First-principles data

Within PET-OMat-S (machine-learned potential), Ge1 La1 Pt1 Si1 (Amm2, orthorhombic) is found to have an arithmetic mean of the Voigt and Reuss shear moduli of 48.88 GPa, a polycrystalline Young's modulus (Hill) of 126.7 GPa, a largest normal-mode wavenumber at the simulation cell's Brillouin-zone center of 339.1 1/cm, a LaPtSi2–LaPtGe2 mixing energy (Cmcm endmembers as reference) of 10.67 meV/atom, a Voigt-Reuss-Hill Poisson ratio ν_VRH of 0.296 and a polycrystalline P-wave velocity of 4.389 km s⁻¹.

LiScSi2O6 clinopyroxene (001) (C2/c, monoclinic) (film thickness 10.1 Å) was studied in r²SCAN, where its E_surf equals 1.43 J/m².